DFT results

* hexagonal Pt₂B [P6₃/mmc, hexagonal], r2SCAN structure: LAK (remark: the lattice has imaginary phonons at 295 K in one or more functionals) ballistic-limit conductance per cross-sectional area, current crossing the (0001) plane 0.726 ×10¹⁵ S/m², ballistic-limit conductance per cross-sectional area, current crossing the (101̄0) plane 0.845 ×10¹⁵ S/m², ballistic-limit conductance per cross-sectional area, current crossing the (112̄0) plane 0.875 ×10¹⁵ S/m², ballistic-limit conductance per cross-sectional area, current crossing the (101̄1) plane 0.849 ×10¹⁵ S/m²
* B2 ruthenium monosilicide, r2SCAN structure: HSE06 + Boltzmann transport with a constant relaxation time (remark: the same calculation in r2SCAN missed its lab check on Hall coefficients for a constant mean free path; the mean Hall coefficient's sign depends on the scattering that is assumed) low-field ordinary Hall constant at 295 K (positive if hole-like) -0.526 ×10⁻¹⁰ m³/C
* trigonal niobium hemicarbide (Nb₂C) [P3̄m1, trigonal], r2SCAN structure: HSE06 + Boltzmann transport with a constant mean free path (remark: the same calculation in r2SCAN missed its lab check; the lattice has imaginary phonons at 295 K in one or more functionals) single-band carrier concentration at 295 K from the absolute value of the mean RH 0.380 ×10²² cm⁻³, 295 K Hall mobility per nm of MFP 6.81 cm² V⁻¹ s⁻¹
* Rh(111) with 6.0 Cl per nm² on its terrace, etch step *RhCl + *Cl → RhCl2(g) (the Rh is an adatom, and takes Cl from the terrace), 0.99 nm² cell: r2SCAN+rVV10 (remark: other bonds change too; r2SCAN+rVV10's magnetism here may be an artefact) Bader charge of the reacting Cl atom in the activated complex -0.41 e
* α-cristobalite SiO₂(101) surface with a single-silanol density of 4.9 nm⁻², reaction O-TaCl4* + SiH4 → O-TaHCl3* + SiH3Cl (ligand swap with a co-reactant; following O-H* + TaCl5 → O-TaCl4* + HCl; the grafted Ta is bonded to one O and one OH of the surface), 1.63 nm² cell: rev-vdW-DF2//r2SCAN+rVV10 (remark: not checked against measurements) E_ads before reaction (negative = bound) -0.26 eV, reaction energy ΔE, separated reactants → separated products 0.58 eV, reaction energy ΔE, separated reactants → separated products, at the most favorable site found 0.49 eV, reaction energy from separated reactants to adsorbed products, before desorption 0.28 eV, desorption energy of the gaseous product 0.29 eV
* 2-atom Re cluster on the bare α-Al₂O₃(0001) surface, lowest form found, unreacted with the surface: r2SCAN+rVV10 (remark: this method missed its lab check; the flat form isn't level) energy released per atom when isolated adatoms aggregate into the cluster (positive if exothermic) 1.94 eV, single-atom removal energy, referenced to an isolated adatom on the surface 3.87 eV, excess energy per atom relative to the bulk metal 4.33 eV, binding energy per atom relative to free atoms (positive = bound) 3.63 eV
* the reaction C2H4* + O* → CH2CH* + OH* on Co(0001): harmonic transition-state theory on r2SCAN+rVV10//rev-vdW-DF2 (remark: the same calculation in rev-vdW-DF2 missed its lab check on barriers) log10 k_fwd (s⁻¹ per site, unit coverages) at 200 °C 2.9, log10 k_fwd (s⁻¹ per site, unit coverages) at 300 °C 4.6, log10 k_fwd (s⁻¹ per site, unit coverages) at 400 °C 5.8, log10 of the reverse reaction rate per site in s⁻¹ at unit coverages and 300 °C 6.6
* a free-standing (001) film of 3 cation layers cut from polar orthorhombic (Pca21) Hf0.5Zr0.5O2, polar axis c, Hf and Zr in alternate planes, with 2 H2O taken up on each face and 1 × (H⁺ taken off on the positive face and H⁺ added on the negative face) per 26 Å² cell: r2SCAN+rVV10 (remark: the same calculation in HSE06 missed its lab check; sensitive to the arrangement of H; the k-mesh can miss a band edge) ionisation energy from the bulk band edge (polarisation's positive face) 6.15 eV, ionization energy from the bulk VBM at the negative polar surface 5.68 eV
* amorphous InGaZnO4 (cooled at 270 K/ps), O atom (bonded to 2 In, 1 Ga and 1 Zn; 3.93 Å from the defect) at interstitial H (charge -1; as H on metal; nearest metals Zn at 1.6 Å, In at 1.8 Å, Zn at 3.0 Å, Ga at 3.2 Å and In at 3.3 Å): LAK on r2SCAN geometries (remark: such values missed their lab check; a learned potential made the glass; usually not the lowest form at this charge; includes a lasting rearrangement of the glass; the sign means little, as η is near 1) ¹⁷O quadrupole coupling constant (C_Q) 2.68 MHz
* isolated neutral Ni–Bi atom pair, lowest electronic state found, spin-unrestricted: scalar-relativistic r2SCAN ⟨S²⟩ value at R = 1.4 Å 3.76, ⟨S²⟩ value at R = 1.5 Å 3.76, ⟨S²⟩ value at R = 1.6 Å 0.76, ⟨S²⟩ value at R = 1.8 Å 0.76, ⟨S²⟩ value at R = 2 Å 0.89, ⟨S²⟩ value at R = 2.2 Å 3.76
* amorphous oxide with a metal composition of In:Ga:Zn = 5:1:6, Zn atom (bonded to 4 O at 1.96 to 2.02 Å), defect-free, quenched sample 2: r2SCAN with semicore states (remark: such values missed their lab check; a learned potential made the glass; the sign means little, as η is near 1) zinc-67 quadrupolar coupling C_Q 18.9 MHz
* fcc copper, Ag-vacancy complex, in the lowest form on its migration path: PBEsol (remark: this method missed its lab check) relaxation volume 1.6 Å^3